{"compound": "amorphous cobalt-hafnium-boron (70 at.% Co, 16 at.% Hf and 14 at.% B)", "method": "DFT (r2SCAN)", "remark": "a learned potential made the glass; the density missed its lab check", "mean coordination by solid-angle shells": 12.025, "mean bond length by solid-angle shells [Å]": 2.533}
{"compound": "Cu3Mn3S8", "space_group": "R-3m", "method": "r²SCAN+SOC", "manganese orbital moment m_orb for S ∥ c [μ_B]": 0.002, "Mn orbital moment for magnetization along the a axis [μ_B]": 0.002}
{"compound": "Sr8Rh3IrO16", "space_group": "I-4", "method": "DFT (r2SCAN)", "electric field gradient (EFG) V_zz at iridium nuclei [×10²¹ V/m²]": 18.3, "quadrupole asymmetry parameter for iridium": 0.00, "Ir NQCC (absolute value) [MHz]": 360, "position of the highest-frequency peak in the iridium NQR spectrum [MHz]": 180}
{"compound": "ScAl3N4", "space_group": "Cm", "system": "Sc antisite on the Al site, 2a (0.75, 0, 0.42), allowed μ_i giving the lowest defect ΔH_f", "method": "r²SCAN with HSE06 band edges", "formation energy (charge 0, Fermi level at VBM) [eV]": 0.58}
{"compound": "ZrPtZn5", "space_group": "P4/mmm", "method": "DFT (r2SCAN)", "electric field gradient (EFG) V_zz at platinum nuclei [×10²¹ V/m²]": -17.1, "quadrupole asymmetry parameter for platinum": 0.00}
{"compound": "ZrTi2O", "space_group": "Cmmm", "system": "neutral Zr vacancy defect, in the zirconium-rich limit", "method": "DFT (r2SCAN)", "remark": "ends as Ti on Zr's site beside a vacancy of Ti", "ΔE_f [eV]": 2.76}
{"compound": "La2Mg4FeCu", "space_group": "Amm2", "method": "DFT (r2SCAN)", "magnetic Curie temperature [K]": 256, "T_ord (mean field) [K]": 340, "Curie–Weiss θ [K]": 340, "energy span of the magnon dispersion [meV]": 141}
{"compound": "LaAu4Sn6", "space_group": "I-42m", "system": "Au-197 Moessbauer spectrometry", "method": "DFT (r2SCAN)", "QS(Au) [mm/s]": -0.61, "electric field gradient (EFG) V_zz at gold nuclei [×10²¹ V/m²]": -5.61, "quadrupole asymmetry parameter for gold": 0.32}
{"compound": "Ba2DySbO6", "space_group": "Fm-3m", "system": "W atom occupying a Sb lattice site", "method": "r²SCAN with HSE06 band edges", "remark": "further charges may be stable; 4f levels left out", "(+/0) charge transition level above the VBM [eV]": 4.10, "(+/0) charge transition level below the CBM [eV]": 1.54, "(0/-) charge transition level below the CBM [eV]": 1.03}
{"compound": "Y3IrAl3SnSi", "space_group": "P-6", "method": "DFT (r2SCAN)", "electric field gradient (EFG) V_zz at iridium nuclei [×10²¹ V/m²]": 0.92, "quadrupole asymmetry parameter for iridium": 0.00, "Ir NQCC (absolute value) [MHz]": 18.2, "position of the highest-frequency peak in the iridium NQR spectrum [MHz]": 9.08}
{"compound": "ZnPdTeO6", "space_group": "P-31c", "method": "DFT (r2SCAN)", "hole-polaron mass m_pol [mₑ]": 10}
{"compound": "CaLa2Ru", "space_group": "R3m", "method": "DFT (r2SCAN)", "Ca 3d partial density of states at the Fermi level per eV per Ca atom": 0.50, "La 5d partial density of states at the Fermi level per eV per La atom": 0.53, "La 4f partial density of states at the Fermi level per eV per La atom": 0.036, "Ru 4d partial density of states at the Fermi level per eV per Ru atom": 0.13}
{"compound": "vertical Bi2Te3/BiTeCl heterostructure of monolayers", "method": "r²SCAN+rVV10 with HSE06 band edges", "remark": "unreliable, as it has next to no gap; this method failed a lab check: barrier for holes", "valence band offset ΔE_v (positive if lower in the top layer) [eV]": -1.550}
{"compound": "ferroelectric LiNbO3", "system": "F atom occupying an O lattice site", "method": "r²SCAN with HSE06 band edges", "remark": "further charges may be stable", "(+/0) charge transition level below the CBM [eV]": 0.65}
{"compound": "Fe6IrPt5", "space_group": "Immm", "system": "Ir-193 Moessbauer spectrometry", "method": "DFT (r2SCAN)", "QS(Ir) [mm/s]": 0.43, "electric field gradient (EFG) V_zz at iridium nuclei [×10²¹ V/m²]": 2.77, "quadrupole asymmetry parameter for iridium": 0.28}
{"compound": "Ag2CdGeTe3Se", "space_group": "Cm", "method": "GW (G0W0 from HSE06)", "theoretical minimum direct band gap [eV]": 0.90, "theoretical band gap including spin-orbit coupling [eV]": 0.74, "theoretical spin-orbit-corrected direct band-gap energy [eV]": 0.80}